DFT results

| formula | symmetry | system | functional | remark | result |
|---|---|---|---|---|---|
| α-LiAlO2 | R-3m | +2.4% equibiaxial strain in (0001) | PBEsol+D3 | - | energy relative to the unstrained cell 13.48 meV/atom; mean in-plane stress, positive in tension 10.80 GPa |
| MgZnO2 | P-4m2 | +1% biaxial strain in the (001) plane, other dimensions held | rigid-ion Morse (force field) | - | energy relative to the unstrained cell 1.975 meV/atom; mean in-plane stress, positive in tension 2.632 GPa |
| LuMn4Al8 | I4/mmm | +3.6% [110]/[001] shear strain | PET-MAD-S 1.6 (machine-learned potential) | - | energy relative to the unstrained cell 3.341 meV/atom; shear stress 2.145 GPa |
| Zn2GeSiN4 | P21 | -3% biaxial strain in the (001) plane | MACE-MPA-0 (machine-learned potential) | - | energy relative to the unstrained cell 21.66 meV/atom; mean in-plane stress, positive in tension -10.32 GPa |
| Pt5RuGe2Si | Pm | -1% equibiaxial strain in (100) | PET-OMat-S (machine-learned potential) | - | energy relative to the unstrained cell 1.784 meV/atom; mean in-plane stress, positive in tension -1.835 GPa |
| YCl3 | - | 2D form, isotropic in-plane strain of -1.5% | PET-OMAD-S (machine-learned potential) | - | energy relative to the unstrained cell 1.657 meV/atom; mean in-plane stress, positive in tension -0.353 N/m |
| AgCuS | P4/nmm | +2.4% biaxial strain in the (100) plane | PET-MAD-S 1.6 (machine-learned potential) | - | energy relative to the unstrained cell 5.783 meV/atom; mean in-plane stress, positive in tension 2.312 GPa |
| Ta2Al3C4 | P63/mmc | -2% equibiaxial strain in (11-20) | MACE-MPA-0 (machine-learned potential) | - | energy relative to the unstrained cell 11.72 meV/atom; mean in-plane stress, positive in tension -8.467 GPa |
| ScNbC2 | R-3m | +1% equibiaxial strain in (0001) | vdW-DF-C09 | doubtful: it includes the strain energy of another functional's geometry | energy relative to the unstrained cell 8.115 meV/atom |
| MgZn2O3 | Imm2 | +1.8% [001]/[100] shear strain | rigid-ion Morse (force field) | - | energy relative to the unstrained cell 0.772 meV/atom; shear stress 1.167 GPa |
| TiMoS2Se2 | P3m1 | ε_[1-100] = -0.5%, uniaxial | GFN1-xTB (tight binding) | doubtful: it relaxed to a cell whose proportions differ from the given one's by over 8% | energy relative to the unstrained cell 0.138 meV/atom; uniaxial stress, positive in tension -0.538 GPa |
| InGaAsSb | Pmm2 | -0.75% equibiaxial strain in (001) | DFT-PBEsol | - | energy relative to the unstrained cell 0.937 meV/atom; mean in-plane stress, positive in tension -0.601 GPa |
| alumotantite (AlTaO4) | - | +1% equibiaxial strain in (001) | PET-MAD-S 1.6 (machine-learned potential) | - | energy relative to the unstrained cell 2.673 meV/atom; mean in-plane stress, positive in tension 4.237 GPa |
| BaNi2AsSb | I4mm | ε_[001] = +3%, uniaxial | MACE-MPA-0 (machine-learned potential) | - | energy relative to the unstrained cell 2.588 meV/atom; uniaxial stress, positive in tension 1.244 GPa |
| Zr4CdAlC2 | P-6m2 | -0.75% equibiaxial strain in (0001) | PET-OMAD-S (machine-learned potential) | - | energy relative to the unstrained cell 1.492 meV/atom; mean in-plane stress, positive in tension -1.827 GPa |
| Sc3InN4 | R-3m | ε_[1-100] = -1.5%, uniaxial | CHGNet 0.3.0 (machine-learned potential) | - | energy relative to the unstrained cell 1.365 meV/atom; uniaxial stress, positive in tension -2.439 GPa |
| HgB2TiO6 | R-3 | ε_biax = +1.5% in the (0001) plane, all other strains zero | DFT-PBE | - | energy relative to the unstrained cell 5.482 meV/atom; mean in-plane stress, positive in tension 5.215 GPa |
| GeSi2 | Cm | ε_[010] = +2%, uniaxial | PET-OMAD-S (machine-learned potential) | - | energy relative to the unstrained cell 3.079 meV/atom; uniaxial stress, positive in tension 2.317 GPa |
| beta-Si3N4 | - | ε_[1-100] = -2.4%, uniaxial | PET-OMat-S (machine-learned potential) | - | energy relative to the unstrained cell 6.086 meV/atom; uniaxial stress, positive in tension -7.430 GPa |
| NbP | P-6m2 | +1.5% equibiaxial strain in (0001) | PET-MAD-S 1.6 (machine-learned potential) | - | energy relative to the unstrained cell 6.113 meV/atom; mean in-plane stress, positive in tension 4.004 GPa |
| AsF5 | I4/m | -1.6% equibiaxial strain in (001) | SevenNet-0+D3(BJ) (machine-learned potential) | - | energy relative to the unstrained cell 0.503 meV/atom; mean in-plane stress, positive in tension -0.369 GPa |
| hcp Co | P63/mmc | ε_[0001] = +2%, uniaxial | EAM (force field) | - | energy relative to the unstrained cell 3.833 meV/atom; uniaxial stress, positive in tension 5.379 GPa |
| zincblende AgI | - | +1.5% equibiaxial strain in (001) | DFT-PBE | - | energy relative to the unstrained cell 0.856 meV/atom; mean in-plane stress, positive in tension 0.253 GPa |
| HfTi4C2N3 | R3m | -0.5% equibiaxial strain in (0001) | PET-OMat-S (machine-learned potential) | - | energy relative to the unstrained cell 0.832 meV/atom; mean in-plane stress, positive in tension -2.598 GPa |
| BaTiO3 | C2221 | ε_[001] = +1%, uniaxial | PET-OMat-S (machine-learned potential) | - | energy relative to the unstrained cell 0.954 meV/atom; uniaxial stress, positive in tension 2.187 GPa |
| RhCo7 | C2/m | [001] axis strained by +2%, remaining dimensions unchanged | PET-OMat-S (machine-learned potential) | - | energy relative to the unstrained cell 4.340 meV/atom; uniaxial stress, positive in tension 6.066 GPa |
| spinel CdIn2O4 | - | ε_biax = +2.25% in the (110) plane, all other strains zero | PET-OMat-S (machine-learned potential) | - | energy relative to the unstrained cell 12.44 meV/atom; mean in-plane stress, positive in tension 5.788 GPa |
| Li2TaNbO6 | R3 | +3% equibiaxial strain in (0001) | DFT-PBE | - | energy relative to the unstrained cell 18.22 meV/atom; mean in-plane stress, positive in tension 8.443 GPa |
| Sc2HfO5 | Cmc21 | ε_[100] = -2.4%, uniaxial | MACE-MPA-0 (machine-learned potential) | - | energy relative to the unstrained cell 4.404 meV/atom; uniaxial stress, positive in tension -4.203 GPa |
| ZrPCl | P3m1 | -1.2% biaxial strain in the (0001) plane | DFT (LDA) | - | energy relative to the unstrained cell 2.685 meV/atom; mean in-plane stress, positive in tension -1.662 GPa |
| Ga3AlO6 | R3 | ε_[0001] = +0.75%, uniaxial | GFN1-xTB (tight binding) | - | energy relative to the unstrained cell 0.331 meV/atom; uniaxial stress, positive in tension 1.378 GPa |
| BaSrP4O12 | P2/m | +1.5% shear strain between [100] and [010] | DFT-PBEsol | - | energy relative to the unstrained cell 0.882 meV/atom; shear stress 1.830 GPa |